Compound; Case; Theory; Distance from the Ga solute to the nearest Mo atom [angstrom]; Bader partial charge of the Ga impurity atom [e]; Voronoi volume of the Ga solute [Å^3]
Ga impurity at the Sigma 3 (111) symmetric tilt boundary about [1-10] in bcc Mo; optimal segregation site, A = 0.69 nm² per solute atom; r2SCAN; 2.47; -0.49; 15.3